Computed values

PBEsol gives SnSb2S2Te2 (R-3m) a density of states within about 0.2 eV of the Fermi energy of 0.140 states/eV per atom.
PBEsol predicts that the (001) face of η-AuSn4 (Ccce, #68) (13.3 Å thick film) has a density of states within about 0.2 eV of the Fermi energy of 0.496 states/eV per atom.
LDA gives the (110) surface of InLiO (P4/mmm) (6.2 Å film) a density of states within about 0.2 eV of the Fermi energy of 0.172 states/eV per atom.
rVV10 predicts that the (001) surface of Cu (Fm-3m) (21.7 Å film) has a density of states within about 0.2 eV of the Fermi energy of 0.301 states/eV per atom.
PBE+rVV10L gives the (001) face of orthorhombic dicobalt phosphide (13.1 Å thick film) a density of states within about 0.2 eV of the Fermi energy of 1.197 states/eV per atom.
PBE gives the (0001) surface of Mg3Au (P63/mmc) (12.9 Å film) a density of states within about 0.2 eV of the Fermi energy of 0.339 states/eV per atom.
PW91 gives SnGe4Si (P3m1, #156) (remark: doubtful) a density of states within about 0.2 eV of the Fermi energy of 0.045 states/eV per atom.
PBE gives the (11-20) face of PdZn (R-3m, #166) (5.7 Å thick film) a density of states within about 0.2 eV of the Fermi energy of 0.447 states/eV per atom.
PBEsol predicts that face-centered cubic ruthenium has a density of states within about 0.2 eV of the Fermi energy of 1.052 states/eV per atom and a Fermi-surface average of vF of 6.968 10⁵ m/s.
PBE gives YAgPb (P-62m, #189) a density of states within about 0.2 eV of the Fermi energy of 0.164 states/eV per atom.
PBEsol gives the (110) surface of NaAuPb (Fmmm) (4.9 Å film) a density of states within about 0.2 eV of the Fermi energy of 0.552 states/eV per atom.
PBEsol predicts that the (110) face of L21 VMn2Si (5.9 Å thick film) (remark: doubtful) has a density of states within about 0.2 eV of the Fermi energy of 0.894 states/eV per atom, a spin polarization near EF of -35.22 % and a largest local spin magnetic moment μ_spin of 1.705 Bohr magnetons.
r2SCAN gives the (11-20) surface of HfMoCN (P3m1) (7.5 Å film) a density of states within about 0.2 eV of the Fermi energy of 0.513 states/eV per atom.
LDA predicts that a sheet of 2H-NbS2 (P63/mmc) (2 layers) has a density of states within about 0.2 eV of the Fermi energy of 0.854 states/eV per atom.
PBE gives a thin film exposing the (001) face of NiSi (nickel monosilicide) (approximately 11 Å thick, with Co on the outermost Ni sites) a density of states within about 0.2 eV of the Fermi energy of 0.364 states/eV per atom.
LDA predicts that the (10-10) face of Ta2Nb2BC (P-3m1, #164) (10.8 Å thick film) has a density of states within about 0.2 eV of the Fermi energy of 0.722 states/eV per atom.